DFT results

I41md tantalum phosphide (103)/C2/m alumina(100) was studied in r2SCAN+rVV10, where its shortest interatomic distance across the interface equals 2.95 angstrom and its interfacial dipole energy equals 0.28 eV.

Within r2SCAN with hybrid band edges, a film of a-Nb0.7B0.3O2.2 on gallium nitride (remark: a learned potential made the glass; this method failed a lab check: barrier for electrons) is found to have a CBO (Nb0.7B0.3O2.2 − GaN) of 0.746 eV.